Simulation summary

Compound	Space group	Functional	Formation energy per atom [eV/atom]	measured
BaSrV2O6 (barium strontium vanadium oxide)	#225	r²SCAN	-3.0	-
NaTlS (sodium thallium sulfide)	#166	r2SCAN+rVV10	-0.8	-
Sr2Cu2ThSe5 (strontium copper thorium selenide)	#12	r2SCAN+rVV10	-1.6	-
O3-sodium cobalt oxide	#166	r2SCAN+rVV10	-1.6	-
Na2PdTe2 (sodium palladium telluride)	#71	r2SCAN+rVV10	-0.8	-
Sr2MnZn2Sb2O2	I4/mmm	r²SCAN	-1.4	-
As2 Mo1 P2	#15	r²SCAN	-0.2	-
KMnZrF7 (potassium manganese zirconium fluoride)	#63	r2SCAN+U	-3.6	-
Li-Ag-Bi compound Li2AgBi	#216	r2SCAN+rVV10	-0.4	-
scandium oxysulfide	#164	r²SCAN	-3.3	Sc2O2S (hexagonal, P63/mmc): formation enthalpy = -1828 kJ/mol, or -3.789 eV/atom (298 K)
SnGe4Te5	I4/m	r2SCAN+rVV10	-0.1	-
OsReO6	P4/mmm	r²SCAN	-1.4	-
CdI2-type VCl2	P-3m1	PBE	-1.2	formation enthalpy = -452 kJ/mol (298 K)
stannite-type copper magnesium tin sulfide	-	r2SCAN+rVV10	-0.7	-
LiRuSi (lithium ruthenium silicide)	#129	r²SCAN	-0.4	-
Li3Mn4O8 (lithium manganese oxide)	#3	r2SCAN+U	-2.0	-